PBEsol run on Ba1 Bi1 Lu1 O6 Sr1 (F-43m, #216) (remark: doubtful) finished: hole conductivity effective mass (directional harmonic mean) = 0.877 m₀
mBJ run on Au3 Na1 Se4 Zr1 (P-43m, #215) finished: hole conductivity effective mass (directional harmonic mean) = 0.565 m₀
r²SCAN run on Ag1 Ba1 I3 (C2/m, #12) finished: hole conductivity effective mass (directional harmonic mean) = 0.700 m₀
r2SCAN+rVV10 run on Ag2 Au1 Rb1 S2 (C2/m, #12) finished: hole conductivity effective mass (directional harmonic mean) = 0.505 m₀
PBEsol run on Cd1 Cs1 O4 Rb1 Zr1 (I-4, #82) finished: hole conductivity effective mass (directional harmonic mean) = 5.917 m₀, isotropic shear modulus μ (Hill approximation) = 9.97 GPa, VRH Young's modulus = 27.73 GPa, elastic stiffness constant C11 = 76.48 GPa, elastic stiffness constant C12 = 33.68 GPa, elastic stiffness constant C13 = 41.75 GPa
r²SCAN run on PbGe2Te3 (Cm) finished: hole conductivity effective mass (directional harmonic mean) = 0.226 m₀, isotropic shear modulus μ (Hill approximation) = 16.45 GPa, VRH Young's modulus = 41.17 GPa, Poisson's ratio (Hill) = 0.251, longitudinal wave velocity of the polycrystalline aggregate = 2.758 km s⁻¹
r²SCAN run on CsRbLi4P2 (Pmm2) (remark: doubtful) finished: hole conductivity effective mass (directional harmonic mean) = 0.560 m₀
HSE06+D3(BJ) run on Br5 I1 K2 Th1 (Cm, #8) (remark: doubtful) finished: hole conductivity effective mass (directional harmonic mean) = 1.800 m₀